Computed values

| Formula | Case | Method | Remark | Result |
|---|---|---|---|---|
| the gas-phase reaction VO(NMe2)3 → V(O)H(NMe2)2 + MeN=CH2 | - | PBE0-D3(BJ) | - | modulus of the imaginary harmonic frequency of the transition structure 152 cm-1; C···H separation in the TS structure for the bond undergoing scission 1.925 Å; V···N separation in the TS structure for the bond undergoing scission 2.449 Å; d(V-H) of the forming bond in the transition state 1.664 Å |
| gas-phase reaction SiH2(CH3)2 → Si(CH3)2 + H2 | - | PBE0-D3(BJ) | - | magnitude of the imaginary vibrational wavenumber at the saddle point 979 cm-1; shortest Si-H distance in the transition state (breaking bond) 1.544 Å; longest Si-H distance in the transition state (breaking bond) 1.693 Å; r‡(H–H), forming bond 1.049 Å |
| the gas-phase reaction Al(N(CH3)2)2(CH3) → AlH(N(CH3)2)(CH3) + CH3NCH2 | - | PBE0-D3(BJ) | - | magnitude of the imaginary vibrational wavenumber at the saddle point 509 cm-1; TS C···H distance (bond cleavage) 1.758 Å; TS Al···N distance (bond cleavage) 2.013 Å; Al–H distance in the transition state, forming bond 1.708 Å |
| gas-phase reaction Nb(OtBu)5 + H2O → Nb(OH)(OtBu)4 + tBuOH | - | PBE0-D3(BJ) | - | modulus of the imaginary harmonic frequency of the transition structure 885 cm-1; O···H separation in the TS structure for the bond undergoing scission 1.229 Å; Nb···O separation in the TS structure for the bond undergoing scission 2.171 Å; d(O-H) of the forming bond in the transition state 1.188 Å; d(Nb-O) of the forming bond in the transition state 2.221 Å |
| the gas-phase reaction GeBr4 + H2S → GeBr3(SH) + HBr | - | PBE0-D3(BJ) | - | modulus of the imaginary harmonic frequency of the transition structure 284 cm-1; S···H separation in the TS structure for the bond undergoing scission 1.477 Å; Ge···Br separation in the TS structure for the bond undergoing scission 2.761 Å; d(Br-H) of the forming bond in the transition state 1.891 Å; d(Ge-S) of the forming bond in the transition state 2.389 Å |
| gas-phase reaction SiHMe(OEt)2 → SiH2Me(OEt) + MeCHO | - | PBE0-D3(BJ) | - | modulus of the imaginary harmonic frequency of the transition structure 452 cm-1; C···H separation in the TS structure for the bond undergoing scission 1.477 Å; Si···O separation in the TS structure for the bond undergoing scission 2.113 Å; d(Si-H) of the forming bond in the transition state 1.604 Å |
| the gas-phase reaction ZnEt2 + H2S → ZnEt(SH) + C2H6 | - | PBE0-D3(BJ) | - | modulus of the imaginary harmonic frequency of the transition structure 1131 cm-1; S···H separation in the TS structure for the bond undergoing scission 1.628 Å; Zn···C separation in the TS structure for the bond undergoing scission 2.117 Å; d(C-H) of the forming bond in the transition state 1.521 Å; d(Zn-S) of the forming bond in the transition state 2.545 Å |
| the gas-phase reaction Fe(dmap)2 + H2O → Fe(OH)(dmap) + Hdmap | dmap: 1-dimethylamino-2-propoxo | PBE0-D3(BJ) | a ground state's spin is unsure | modulus of the imaginary harmonic frequency of the transition structure 777 cm-1; O···H separation in the TS structure for the bond undergoing scission 1.208 Å; Fe···O separation in the TS structure for the bond undergoing scission 2.128 Å; d(O-H) of the forming bond in the transition state 1.213 Å; d(Fe-O) of the forming bond in the transition state 2.113 Å |
| the gas-phase reaction ZrCp(NMe2)3 + HF → ZrF(NMe2)3 + CpH | - | PBE0-D3(BJ) | - | modulus of the imaginary harmonic frequency of the transition structure 749 cm-1; F···H separation in the TS structure for the bond undergoing scission 1.161 Å; Zr···C separation in the TS structure for the bond undergoing scission 3.617 Å; d(C-H) of the forming bond in the transition state 1.403 Å; d(Zr-F) of the forming bond in the transition state 2.191 Å |
| gas-phase reaction Ge2H6 + NH3 → GeH3(NH2) + GeH4 | - | PBE0-D3(BJ) | - | modulus of the imaginary harmonic frequency of the transition structure 155 cm-1; N···H separation in the TS structure for the bond undergoing scission 1.055 Å; internuclear distance of the partially broken Ge-Ge bond in the activated complex 3.110 Å; d(Ge-H) of the forming bond in the transition state 2.356 Å; d(Ge-N) of the forming bond in the transition state 2.007 Å |
| gas-phase reaction Ta(NEt2)5 → TaH(NEt2)4 + EtN=CHMe | - | PBE0-D3(BJ) | - | modulus of the imaginary harmonic frequency of the transition structure 297 cm-1; C···H separation in the TS structure for the bond undergoing scission 1.863 Å; Ta···N separation in the TS structure for the bond undergoing scission 2.388 Å; d(Ta-H) of the forming bond in the transition state 1.858 Å |
| gas-phase reaction AlMe2(OMe) → AlHMe2 + HCHO | - | PBE0-D3(BJ) | - | modulus of the imaginary harmonic frequency of the transition structure 324 cm-1; C···H separation in the TS structure for the bond undergoing scission 2.317 Å; Al···O separation in the TS structure for the bond undergoing scission 2.044 Å; d(Al-H) of the forming bond in the transition state 1.645 Å |